cubic ordered Ga<sub>0.75</sub>Al<sub>0.25</sub>Sb [P-43m]
functional: r²SCAN+rVV10
average volume per atom: 28.6 Å^3/atom